Calculated properties

Within HSE06 ΔSCF on r2SCAN geometries, the complex formed by hydrogen in an interstitial position and aluminum at the zirconium position (Hᵢ–Al_{Zr}) in ordered Hf₀.₅Zr₀.₅O₂ (Pc, No. 7) (polar orthorhombic phase, Hf and Zr in alternate (001) planes, charge 0, atom: O with 2 Hf at 2.04 to 2.15 Å and 1 Zr at 2.05 Å, 1.8 Å from the defect) (remark: such values missed their lab check) is found to have an O 1s core-level shift relative to the same site in the perfect crystal of -0.46 eV and an O 1s BE shift referenced to the mean over O sites in the pristine host of -0.23 eV. gaseous OCH2CF3⁻ (singlet, anion of: 2,2,2-trifluoroethoxyl radical) was studied in ωB97X-D3(BJ), where its zero point energy (ZPE) equals 1.169 eV, its harmonic wavenumber of the lowest-frequency vibration equals 131 cm⁻¹ and its highest harmonic frequency equals 2700 cm⁻¹. Within HSE06 hybrid DFT, an O atom (bonded to 2 Al at 1.87 to 1.93 Å, 1 Zr at 2.20 Å and 1 Hf at 2.22 Å; 0.4 Å into the orthorhombic Hf0.5Zr0.5O2 from the interface) in a stack of orthorhombic Hf0.5Zr0.5O2(100) on amorphous Al2O3 (remark: one small model of the interface; the alloy is an ordered stand-in) is found to have an IAO atomic charge of oxygen in the electronic ground state of -0.84 e. A surface Ru atom (bonded to 6 Al and 4 Ru, and to I of the adsorbate; level with the adsorbate-free surface's top heavy atom; one of 6 alike) beside reacted TiI4 (split into I3Ti (on Al and Ru) and I (on Al and Ru)) on clean RuAl(110) surface (coverage 1.00 per nm²) was studied in r2SCAN+rVV10 (remark: other products may be lower), where its distance from Ru to its nearest bonded Al neighbour equals 2.51 angstrom, its d_max(Ru–Al) equals 2.64 angstrom, its length of the shortest ruthenium–ruthenium bond equals 2.79 angstrom, its longest Ru–Ru bond length equals 3.17 angstrom and its r(Ru_surf–I_ads) equals 2.88 angstrom. Within PBEsol ΔSCF on r2SCAN+rVV10 geometries, an F atom (bonded to Si, and to Ga of the surface) of intact adsorbed SiF4 on bare non-crystalline InGaZnO₄ (coverage 0.86 per nm²) (remark: not checked against measurements; one small patch, and a learned potential made the glass) is found to have a F 1s core-level shift (CLS) from the line of F bound to Si in gas-phase SiF₄ of -3.10 eV. Zr substitutional at the Mo site of freestanding single-layer 2H-MoS₂ was studied in r2SCAN+rVV10 (remark: such values missed their lab check), where its (−/2−) charge transition level above the VBM equals 1.69 eV, its (−/2−) charge transition level below the CBM equals 0.08 eV and its charge-state transition energy E(-1/-2) on the absolute vacuum scale equals -4.47 eV. Within r2SCAN meta-GGA, Ni replacing Si at the (112)[11̄0] STGB in C11b MoSi₂ (substituting for Si 2.8 Å from the boundary plane, one solute atom per 0.82 nm²) (remark: not checked against measurements) is found to have an E_seg relative to a substitutional site in bulk MoSi₂ (negative if bound) of -0.29 eV. Within r2SCAN meta-GGA, an O atom (neighbours Zn at 1.92 Å (which has 5 O), Zn at 2.04 Å (4 O), In at 2.17 Å (5 O), In at 2.18 Å (6 O); 2.52 Å from the defect) at interstitial H (charge -1; as H on metal; nearest metals In at 1.9 Å, In at 2.1 Å, Ga at 2.2 Å, Zn at 3.0 Å and Zn at 3.1 Å) in a-InGaZnO (In:Ga:Zn = 5:1:3) (remark: such values missed their lab check; a learned potential made the glass; usually not the lowest form at this charge; the sign means little, as η is near 1) is found to have a ¹⁷O quadrupolar coupling constant C_Q of 0.83 MHz and a quadrupolar asymmetry of 0.93. HF-mediated Si–N bond breaking with H₃O⁺ participation in the Si(NHSiH₃)₂(NH₂)-NH₂ cluster model of SiN_x in aqueous media (3 further explicit waters, etchant at 1 mol/L, its parts already together, associative path) was studied in LC-ωPBE-D3(BJ)/SMD//B3LYP-D4 (remark: this method missed its lab check; no saddle was found, so a constrained structure stands in for it), where its Gibbs energy ΔG of the Si–N bond-breaking transition state TS3 at 25 °C referenced to infinitely separated reactants equals -56.6 kJ/mol. Within r2SCAN+rVV10, layered hexagonal GaN alloyed with Sc (33.3% of the cation sublattice), flat layers imposed (stress-free, one quasi-random Ga32Sc16N48 cell) is found to have an average effective coordination number of Ga of 4.0, a mean bond length of gallium atoms of 1.999 angstrom, an average effective coordination number of Sc of 4.7, a mean bond length of scandium atoms of 2.124 angstrom, an average effective coordination number of N of 4.2 and a mean bond length of nitrogen atoms of 2.038 angstrom. Within r2SCAN meta-GGA, an O atom (bonded to 2 In and 1 Zn; to 3 In and 1 Zn without the defect; 3.00 Å from the defect) at an O vacancy holding one H (charge +1; as H on metal; the missing O was bonded to 3 In; nearest metals In at 2.1 Å, In at 2.3 Å, In at 2.4 Å, In at 2.9 Å and Zn at 3.2 Å) in a-InGaZnO (In:Ga:Zn = 10:1:1) (remark: such values missed their lab check; a learned potential made the glass) is found to have a ¹⁷O quadrupolar coupling constant C_Q of 4.30 MHz and a quadrupolar asymmetry of 0.14. InAs (F-43m) with 6.25% of the In atoms replaced by Cd (1.1×10²¹ cm⁻³) (periodic array of neutral dopants, at the undoped r2SCAN+rVV10 lattice, no spin-orbit coupling) was studied in r2SCAN meta-GGA (remark: not checked against measurements), where its host-core-aligned shift of the valence band maximum (VBM) with doping equals 0.111 eV, its unfolded weight at the valence band edge E_v equals 97 %, its Cd character of the VBM equals 3.1 %, its doping-induced conduction band edge shift (aligned at the host cores) equals 0.128 eV, its fraction of spectral weight preserved at the conduction band edge equals 98 % and its Cd-projected weight of the conduction-band edge equals 2.4 %. Within LAK on r2SCAN geometries, crystalline silicon (Fd-3m) doped to 1.5×10²¹ cm⁻³ with substitutional lead (3.12 atomic percent) (periodic array of neutral dopants, at the undoped r2SCAN lattice, no spin-orbit coupling) (remark: not checked against measurements) is found to have a conduction band velocity renormalization v/v_undoped at the nominal Fermi level for one electron per dopant (corrected for Brillouin-zone folding) of 1.02, a spectral weight retained by the unfolded CB at the energy that one electron per dopant would fill it to of 95 %, a Pb contribution to the conduction band at the energy reached by filling it with one electron per dopant of 4.8 % and a host CB weight on the substitution site before doping (at E_F for one electron per dopant) of 3.1 %. a single gas-phase pair of neutral Mn and Ge atoms (lowest electronic state found, spin-unrestricted) was studied in scalar-relativistic r2SCAN, where its expectation value of S² at a separation of 1.2 Å equals 3.79, its expectation value of S² at a separation of 1.3 Å equals 3.80, its expectation value of S² at a separation of 1.4 Å equals 8.81, its expectation value of S² at a separation of 1.5 Å equals 3.97, its expectation value of S² at a separation of 1.6 Å equals 4.09 and its expectation value of S² at a separation of 1.8 Å equals 4.52. the reaction Ru(PhEt)(chd)* → Ru(PhEt)* + chd* on Ru(0001) precovered with 7.5 NH per nm² (1.59 nm² cell, PhEt: ethylbenzene, chd: 1,3-cyclohexadiene) was studied in harmonic transition-state theory on RPBE//rev-vdW-DF2 (remark: DFT didn't follow the whole path; may be too fast, as any rise to the separated fragments isn't counted; the reactant is unbound in this method, so this means little), where its log10 of the forward rate constant in s⁻¹ at 200 °C equals -20.7, its log10 of the forward rate constant in s⁻¹ at 300 °C equals -14.9 and its log10 of the forward rate constant in s⁻¹ at 400 °C equals -10.8. Within r2SCAN+rVV10, Sb substitutional at the W site of freestanding single-layer 2H-WSe₂ (remark: not checked against measurements) is found to have a formation energy when neutral (from solid Sb and bcc W) of 4.64 eV. WO2F2 adsorbed on W(110) was studied in RPBE//rev-vdW-DF2 (remark: the same calculation in rev-vdW-DF2 missed its lab check on binding energies), where its ΔG of adsorption at 200 °C and a pressure of 10 Pa, harmonic adsorbate model equals -0.86 eV, its ΔG of adsorption at 300 °C and a pressure of 10 Pa, harmonic adsorbate model equals -0.58 eV and its ΔG of adsorption at 400 °C and a pressure of 10 Pa, harmonic adsorbate model equals -0.31 eV. Within DFT-LDA, wurtzite AlN with Li on 2.08% of the cation sites and Si on 4.17% of the cation sites (stress-free, one quasi-random Al45Si2LiN48 cell) is found to have a static relative permittivity ε_r normal to c at constant strain of 8.16 and a static k value along c at fixed strain of 9.71. CH₂NH(ads) → CHNH(ads) + H(ads) on Al-terminated Al₃Ta(110) was studied in harmonic transition-state theory on optB88-vdW//rev-vdW-DF2 (remark: the same calculation in rev-vdW-DF2 missed its lab check on barriers; a lower minimum than the products' lies just after the saddle), where its base-10 logarithm of the per-site reverse rate constant in s⁻¹ at 300 °C and unit coverages equals 9.0. a single gas-phase pair of neutral Sr and I atoms (lowest electronic state found, classical scattering by the repulsive part of the potential, I striking Sr at rest, by laboratory energy) was studied in scalar-relativistic r2SCAN (remark: not checked against measurements), where its S_n(E = 245 eV) equals 704 eV Å², its S_n(E = 735 eV) equals 1260 eV Å², its S_n(E = 2448 eV) equals 2240 eV Å² and its S_n(E = 7345 eV) equals 3540 eV Å². Within r2SCAN with semicore states, an O atom (bonded to 2 Ga and 2 Zn at 1.84 to 2.16 Å) in a-InGaZnO (In:Ga:Zn = 1:3:2) (defect-free, quenched sample 4) (remark: such values missed their lab check; a learned potential made the glass; the sign means little, as η is near 1) is found to have a ¹⁷O quadrupolar coupling constant C_Q of -2.89 MHz. missing oxygen atom in amorphous In-Ga-Zn oxide with In, Ga and Zn in the atomic ratio 3:2:1 (174-atom sample no. 1) was studied in HSE06 hybrid DFT (remark: a learned potential made the glass; not checked against measurements), where its activation energy for long-range migration out of the deepest trap site, charge +2 equals 1.53 eV. ethanol adsorbed on clean Rh(111) (coverage 1.01 per nm², intact) was studied in vdW-DF2, where its shortest interfacial O-Rh bond, adsorbate O to substrate Rh equals 2.38 angstrom. an adatom of Al on free-standing monolayer GaSe was studied in HSE06 hybrid DFT (remark: such values missed their lab check), where its (+/−) charge transition level above the VBM equals 2.19 eV, its (+/−) charge transition level below the CBM equals 0.65 eV and its charge-state transition energy E(+1/-1) on the absolute vacuum scale equals -4.12 eV. Within HSE06 hybrid DFT, free-standing monolayer phosphorene is found to have a calculated band gap of 1.60 eV. Within scalar-relativistic ωB97M-V, an isolated pair of neutral I and Bi atoms (lowest electronic state found, head-on collision, by centre-of-mass energy) (remark: not checked against measurements) is found to have a r_min(E = 300 eV) of 1.063 angstrom, a r_min(E = 1000 eV) of 0.795 angstrom and a r_min(E = 3000 eV) of 0.581 angstrom. Within scalar-relativistic Hartree-Fock, a single gas-phase pair of neutral Sr and Zr atoms (lowest electronic state found, relative to the separate atoms) (remark: not checked against measurements) is found to have a two-body interaction energy at 2.2 Å separation of 3.272 eV, a two-body interaction energy at 2.4 Å separation of 1.800 eV and a two-body interaction energy at 2.6 Å separation of 0.928 eV. Within DFT (PBEsol), wurtzite AlN co-doped with Zn (8.33% of cation sites) and Zr (8.33% of cation sites) ((0001) film at +3% biaxial strain, one quasi-random Al40Zn4Zr4N48 cell) (remark: the same calculation in HSE06 missed its lab check) is found to have a calculated bandgap energy (counting any defect levels) of 2.24 eV. Within HSE06 (partly with r2SCAN force constants) + T-matrix and Boltzmann transport, sodium in an interstitial position (Naᵢ) in ZB GaAs (charge +1, no free-carrier scattering, 1e20 defects/cm³) (remark: the same calculation in r2SCAN missed its lab check on dopants that give free carriers; the defect's scattering is probably a little low) is found to have a reduction in lattice thermal conductivity at room temperature of 26 % and an increase in inverse thermal conductivity at room temperature of 7.5 m K/kW. Within HSE06 hybrid DFT, a Si vacancy near the interface of SiO2 on Si(001) under 1.5% biaxial tension (2.1 Å into the Si from interface 1, at a site bonded to 4 Si) (remark: one site in one model; one charge is only metastable; the defect moves or rebonds away from this site; includes a wider rearrangement of the stack; a lower state of another sort isn't counted; this method missed its lab check) is found to have a -1/-2 trap level above the valence band edge of amorphous SiO₂ of 4.59 eV and an E_c − E(-1/-2), amorphous SiO₂ of 2.88 eV. The reaction RuEt(CO)2* + H2 → RuH(CO)2* + C2H6 on methylated amorphous SiO2 (a model of SiOCH), with 2.8 Si-CH3 and 1.4 OH per nm², carrying the product of O-H* + RuCpEt(CO)2 → O-RuEt(CO)2* + CpH (1.45 nm² cell) was studied in optB88-vdW//r2SCAN+rVV10 (remark: not checked against measurements; one patch of a glass that a learned potential made; the slab may have a lower form), where its TS energy relative to separated reactants equals 0.13 eV, its ΔE, separated reactants → adsorbed products equals -0.82 eV, its ΔE_rxn (separated reactants → separated products) equals -0.54 eV and its desorption energy E_des of the gas-phase product equals 0.28 eV. near-interfacial V_O in an amorphous Al₂O₃/InGaZnO₄ bilayer, both layers amorphous (3.1 Å into the amorphous Al2O3 from interface 2, at a site bonded to 3 Al) was studied in HSE06 hybrid DFT (remark: one site in one model; one charge is only metastable; not converged with the cell's size; a lower structure may be missing; this method missed its lab check), where its +2/0 trap level above the valence band edge of amorphous Al₂O₃ equals 3.63 eV and its E_c − E(+2/0), amorphous Al₂O₃ equals 1.81 eV.